compound & space group & case & theory & work function Φ [eV] \\
\hline
CuRh3 & No. 139 & (112) facet & DFT (r2SCAN) & 5.09 \\
Pb6S5 & No. 12 & (021) facet & r2SCAN+rVV10 & 3.36 \\